When the 13 O atoms (those within 4 Å of the defect) at an O vacancy (charge +2; the missing O was bonded to 2 In and 2 Ga; nearest metals In at 1.8 Å, Ga at 2.1 Å, In at 2.2 Å, Ga at 2.6 Å and Ga at 3.4 Å) in amorphous In-Ga oxide (In:Ga = 2:1) is calculated with r²SCAN (remark: not checked against measurements; a learned potential made the glass; includes a lasting rearrangement of the glass; without the cell's charged background, about 0.2 eV higher per unit of positive charge), the average O 1s XPS binding-energy shift (initial-state approximation, referenced to the same atoms without the defect) is -0.03 eV.
We ran LDA on SrHfO3 perovskite with 2 Nd on Sr sites and 1 strontium vacancy per 8 f.u. (lowest arrangement found, stress-free, space group Pm, pseudocubic axes a ≤ b ≤ c, single domain at 0 K and fixed strain) (remark: not checked against measurements) and found that its εr along a between E = −1 and +1 MV/cm is 26.3, its induced polarization along the a axis at 1 MV/cm for the stiffer field polarity is 2.23 μC/cm2, its a-axis stored energy density U at 1 MV/cm for the stiffer polarity is 1.11 J/cm³, its induced polarization P_ind (1 MV/cm, E ∥ a, softer sense) is 2.26 μC/cm2 and its capacitive energy density at an a-axis electric field of 1 MV/cm with the softer polarity is 1.12 J/cm³.
When Ga on a lattice site complexed with Zn on a lattice site (Ga_Si–Zn_Si) in Si (net spin 1 μB at charge 0 and 0 μB at charge -1) is calculated with HISS + one-dimensional multiphonon theory with HSE06 coupling (remark: the carrier changes its orbital on the way; from an extrapolated curve; other routes probably dominate; such values missed their lab check badly, and real capture can be far faster), the hole trapping cross-section at 300 K, direct multiphonon mechanism, trap charge -1 before capture is 7e-14 cm².
We ran r2SCAN with half a core hole on an O atom (neighbours Ga at 1.84 Å (which has 4 O), Ga at 1.91 Å (5 O), Ga at 1.98 Å (5 O)) in amorphous Ga-Zn oxide (Ga:Zn = 5:1) (defect-free, quenched sample 5, 1 eV broadening, energy scale calibrated to ZnO's measured peak) (remark: not checked against measurements; a learned potential made the glass) and found that its oxygen K-edge photoabsorption cross section at peak 1 of 2 is 1.61 Mb and its peak absorption cross section at the oxygen K edge (2nd peak out of 2) is 0.63 Mb.
We ran r²SCAN on O incorporated on the As sublattice (O_As) in luzonite Ga3AlAs4 in P-43m, no. 215 (an ordered alloy) and found that its Bader charge on O for defect charge state q = +1 is -1.47 e and its Bader charge on O for defect charge state q = -1 is -1.52 e.
We ran r2SCAN on r2SCAN+rVV10 geometries on a surface Ni atom (bonded to 5 Si, and to F of the adsorbate; 0.3 Å above the adsorbate-free surface's top heavy atom) beside intact adsorbed TaF5 on bare (010) surface of NiSi (space group Pnma, b < a and b < c) (coverage 0.89 per nm²) (remark: the thin slab distorts; the surface is metastable, as it has a lower form; partly dissociated, with a bond stretched by over 18%; at best metastable, as a reacted form is lower) and found that its Bader charge on Ni in the ground state is -0.27 e and its final-state Bader charge of Ni, including the core-hole charge is 0.11 e.
When the added Zn atom (originally bonded to 5 F) carrying 2 Me2amd (the surface has 2 F fewer; Me2amd = N,N'-dimethylacetamidinate) on ZnF2(110) slab with one more ZnF2 unit (1.65 nm² cell) is calculated with r2SCAN+rVV10, the Bader charge of the Zn atom is 1.27 e, the total ligand charge by Bader partitioning is -0.86 e, the outward relaxation of the Zn atom is 0.27 Å, the minimum Zn-surface bond length is 1.98 Å and the number of surface bonds retained by the Zn atom is 2.
When an extra Ru atom in amorphous WO3 (charge 0, mean over cells' lowest sites) is calculated with PBEsol on r2SCAN geometries (remark: not checked against measurements; a learned potential made the glass; charge or spin leaves the guest in some cells; the glass settled further in some cells), the E_sol vs. bulk Ru is 1.95 eV and the solution energy with a gas-phase Ru atom as reference is -5.81 eV.